Calculated properties

Q: What does LAK on r²SCAN geometries give for a Ga atom (bonded to 5 O; 3.25 Å from the defect) at an O vacancy holding two H (charge 0; as two H on metals; the missing O was bonded to 3 Ga; nearest metals Ga at 1.9 Å, Ga at 2.3 Å, Ga at 2.7 Å, Ga at 3.0 Å and Ga at 3.3 Å) in amorphous In-Ga oxide (In:Ga = 1:2) (remark: such values missed their lab check; a learned potential made the glass; includes a lasting rearrangement of the glass)?
A: The ⁷¹Ga quadrupole coupling constant (C_Q) is 11.4 MHz.

Q: What does LAK on r²SCAN geometries give for a Ga atom (bonded to 5 O; 2.49 Å from the defect) at interstitial H (charge -1; as a hydroxyl; nearest metals Zn at 2.4 Å, Ga at 2.5 Å, Ga at 2.6 Å, Zn at 2.7 Å and Ga at 3.0 Å) in gallium zinc oxide (amorphous, 1 Ga per 1 Zn) (remark: such values missed their lab check; a learned potential made the glass; metals trap two of the electrons; includes a lasting rearrangement of the glass; the sign means little, as η is near 1)?
A: The ⁷¹Ga quadrupole coupling constant (C_Q) is 14.7 MHz.

Q: What does LAK on r²SCAN geometries give for a Ga atom (bonded to 4 O; 3.08 Å from the defect) at interstitial H (charge -1; as H on metal; nearest metals Ga at 1.7 Å, Zn at 1.8 Å, Ga at 2.2 Å, Zn at 3.0 Å and Ga at 3.1 Å) in gallium zinc oxide (amorphous, 2 Ga per 1 Zn) (remark: such values missed their lab check; a learned potential made the glass; usually not the lowest form at this charge)?
A: The ⁷¹Ga quadrupole coupling constant (C_Q) is 21.0 MHz.

Q: What does LAK on r²SCAN geometries give for a Ga atom (bonded to 5 O; 3.96 Å from the defect) at an O vacancy holding one H (charge -1; as H on metal; the missing O was bonded to 1 In, 1 Ga and 2 Zn; nearest metals Zn at 1.9 Å, Zn at 2.0 Å, Ga at 2.2 Å, In at 2.2 Å and Ga at 3.4 Å) in amorphous In-Ga-Zn oxide (In:Ga:Zn = 1:4:1) (remark: such values missed their lab check; a learned potential made the glass; metals trap two of the electrons, and in HSE06 such forms are almost never as stable as charge +1; includes a lasting rearrangement of the glass; the sign means little, as η is near 1)?
A: The ⁷¹Ga quadrupole coupling constant (C_Q) is 7.7 MHz.

Task: estimate the r²SCAN result for a Ga atom (bonded to 4 O; 3.96 Å from the defect) at interstitial H (charge -1; as a hydroxyl; nearest metals Ga at 2.4 Å, Ga at 2.6 Å, Zn at 2.6 Å, Ga at 2.7 Å and Zn at 2.9 Å) in gallium zinc oxide (amorphous, 5 Ga per 1 Zn) (remark: such values missed their lab check; a learned potential made the glass; metals trap two of the electrons; includes a lasting rearrangement of the glass).
Answer: ⁷¹Ga quadrupole coupling constant (C_Q) 10.5 MHz and quadrupole asymmetry parameter η 0.73

Q: What does r²SCAN give for a Ga atom (neighbours O at 1.82, 1.82, 1.85, 2.10 and 2.19 Å; nearest metal Ga at 2.94 Å; 2.52 Å from the defect) at interstitial H (charge +1; as a hydroxyl; nearest metals Ga at 2.5 Å, Ga at 2.5 Å, Ga at 2.6 Å, Ga at 2.8 Å and Ga at 2.8 Å) in amorphous Ga2O3 (a-Ga2O3) (remark: such values missed their lab check; a learned potential made the glass)?
A: The ⁷¹Ga quadrupole coupling constant (C_Q) is 29.4 MHz and the quadrupole asymmetry parameter η is 0.55.

Task: estimate the LAK on r²SCAN geometries result for a Ga atom (bonded to 4 O; 3.56 Å from the defect) at an O vacancy holding one H (charge -1; as H on metal; the missing O was bonded to 1 In and 2 Ga; nearest metals Ga at 1.8 Å, In at 2.1 Å, Ga at 2.1 Å, Ga at 3.4 Å and Ga at 3.6 Å) in indium gallium oxide (amorphous, 1 In per 5 Ga) (remark: such values missed their lab check; a learned potential made the glass; metals trap two of the electrons, and in HSE06 such forms are almost never as stable as charge +1).
Answer: ⁷¹Ga quadrupole coupling constant (C_Q) 18.6 MHz

Q: What does LAK on r²SCAN geometries give for a Ga atom (bonded to 4 O; 3.37 Å from the defect) at interstitial H (charge -1; as H on metal; nearest metals In at 1.9 Å, In at 1.9 Å, Zn at 2.3 Å, In at 2.7 Å and Ga at 3.3 Å) in amorphous 3:2:1 indium-gallium-zinc oxide (remark: such values missed their lab check; a learned potential made the glass; usually not the lowest form at this charge)?
A: The ⁷¹Ga quadrupole coupling constant (C_Q) is 20.0 MHz.

Q: What does LAK on r²SCAN geometries give for a Ga atom (with a share of the trapped electrons; neighbours O at 1.88, 1.88 and 1.96 Å; nearest metal Zn at 2.37 Å; 1.71 Å from the defect) at an O vacancy (charge 0; the missing O was bonded to 1 Ga and 3 Zn; nearest metals Zn at 1.4 Å, Ga at 1.7 Å, Zn at 2.5 Å, Zn at 2.7 Å and Zn at 2.8 Å) in gallium zinc oxide (amorphous, 1 Ga per 2 Zn) (remark: such values missed their lab check; a learned potential made the glass; the sign means little, as η is near 1)?
A: The ⁷¹Ga quadrupole coupling constant (C_Q) is -19.7 MHz and the quadrupole asymmetry parameter η is 0.91.

Task: estimate the HSE06 on r²SCAN geometries result for a Ga atom (bonded to 5 O; 2.34 Å from the defect) at interstitial H (charge +1; as a hydroxyl; nearest metals Ga at 2.3 Å, Ga at 2.4 Å, Zn at 2.5 Å, Zn at 2.9 Å and Ga at 3.1 Å) in amorphous 1:3:2 indium-gallium-zinc oxide (remark: such values missed their lab check; a learned potential made the glass; includes a lasting rearrangement of the glass).
Answer: ⁷¹Ga quadrupole coupling constant (C_Q) 12.1 MHz

Q: What does r²SCAN give for a Ga atom (bonded to 5 O; 3.75 Å from the defect) at an O vacancy (charge 0; the missing O was bonded to 2 In and 1 Zn; nearest metals In at 1.9 Å, Zn at 2.3 Å, Zn at 2.6 Å, In at 2.7 Å and Zn at 3.2 Å) in amorphous 2:1:2 indium-gallium-zinc oxide (remark: such values missed their lab check; a learned potential made the glass; it may ionize in a larger cell)?
A: The ⁷¹Ga quadrupole coupling constant (C_Q) is 21.4 MHz and the quadrupole asymmetry parameter η is 0.66.

Task: estimate the LAK on r²SCAN geometries result for a Ga atom (bonded to 5 O at 1.87 to 2.00 Å) in amorphous In-Ga-Zn oxide (In:Ga:Zn = 3:1:1) (defect-free, quenched sample 6) (remark: such values missed their lab check; a learned potential made the glass).
Answer: ⁷¹Ga quadrupole coupling constant (C_Q) 6.5 MHz

Task: estimate the HSE06 on r²SCAN geometries result for a Ga atom (bonded to 5 O; 3.66 Å from the defect) at an O vacancy holding one H (charge +1; as H on metal; the missing O was bonded to 3 In and 1 Zn; nearest metals In at 2.0 Å, In at 2.1 Å, Zn at 2.5 Å, In at 2.6 Å and Zn at 3.2 Å) in amorphous 2:1:3 indium-gallium-zinc oxide (remark: such values missed their lab check; a learned potential made the glass).
Answer: ⁷¹Ga quadrupole coupling constant (C_Q) -11.1 MHz

Q: What does LAK on r²SCAN geometries give for a Ga atom (neighbours O at 1.82, 1.89 and 1.94 Å; H at 1.60 Å; nearest metal Zn at 3.19 Å; 1.6 Å from the defect) at an O vacancy holding one H (charge -1; as H on metal; the missing O was bonded to 1 In, 1 Ga and 1 Zn; nearest metals Ga at 1.8 Å, Zn at 2.1 Å, In at 2.6 Å, Zn at 3.0 Å and Ga at 3.2 Å) in amorphous 1:2:1 indium-gallium-zinc oxide (remark: such values missed their lab check; a learned potential made the glass; it may ionize in a larger cell; metals trap two of the electrons, and in HSE06 such forms are almost never as stable as charge +1)?
A: The ⁷¹Ga quadrupole coupling constant (C_Q) is -23.9 MHz and the quadrupole asymmetry parameter η is 0.69.

Task: estimate the r²SCAN with semicore states result for a Ga atom (bonded to 5 O at 1.89 to 1.98 Å) in amorphous In-Ga-Zn oxide (In:Ga:Zn = 2:3:1) (defect-free, quenched sample 8) (remark: such values missed their lab check; a learned potential made the glass).
Answer: ⁷¹Ga quadrupole coupling constant (C_Q) 23.4 MHz

Q: What does LAK on r²SCAN geometries give for a Ga atom (bonded to 4 O; 3.75 Å from the defect) at interstitial H (charge -1; as a hydroxyl; nearest metals Zn at 2.4 Å, Ga at 2.4 Å, Ga at 2.6 Å, Ga at 2.8 Å and Zn at 3.1 Å) in amorphous 1:3:6 indium-gallium-zinc oxide (remark: such values missed their lab check; a learned potential made the glass; metals trap two of the electrons, and in HSE06 such forms are almost never as stable as charge +1)?
A: The ⁷¹Ga quadrupole coupling constant (C_Q) is -14.0 MHz.

Q: What does HSE06 on r²SCAN geometries give for a Ga atom (bonded to 4 O; 3.08 Å from the defect) at an O vacancy (charge +2; the missing O was bonded to 1 Ga and 3 Zn; nearest metals Zn at 2.3 Å, Zn at 2.4 Å, Zn at 2.5 Å, Ga at 3.1 Å and Zn at 3.4 Å) in gallium zinc oxide (amorphous, 1 Ga per 5 Zn) (remark: such values missed their lab check; a learned potential made the glass; includes a lasting rearrangement of the glass)?
A: The ⁷¹Ga quadrupole coupling constant (C_Q) is 24.5 MHz.

Q: What does HSE06 on r²SCAN geometries give for a Ga atom (bonded to 4 O; 2.76 Å from the defect) at an O vacancy (charge +2; the missing O was bonded to 3 Ga; nearest metals Ga at 2.2 Å, Ga at 2.2 Å, Ga at 2.8 Å, Ga at 2.9 Å and Ga at 3.5 Å) in indium gallium oxide (amorphous, 1 In per 1 Ga) (remark: such values missed their lab check; a learned potential made the glass)?
A: The ⁷¹Ga quadrupole coupling constant (C_Q) is 17.4 MHz.

Task: estimate the r²SCAN result for a Ga atom (bonded to 4 O; 3.88 Å from the defect) at interstitial H (charge +1; as a hydroxyl; nearest metals Ga at 2.2 Å, Zn at 2.4 Å, Zn at 2.4 Å, Zn at 2.5 Å and In at 2.7 Å) in amorphous InGaZnO4 generated with a cooling rate of 3 K/ps (remark: such values missed their lab check; a learned potential made the glass).
Answer: ⁷¹Ga quadrupole coupling constant (C_Q) 11.7 MHz and quadrupole asymmetry parameter η 0.46

Q: What does r²SCAN with semicore states give for a Ga atom (bonded to 4 O at 1.84 to 1.91 Å) in amorphous 10:1:1 indium-gallium-zinc oxide (quenched sample no. 7, free of defects) (remark: such values missed their lab check; a learned potential made the glass; the sign means little, as η is near 1)?
A: The ⁷¹Ga quadrupole coupling constant (C_Q) is -13.9 MHz.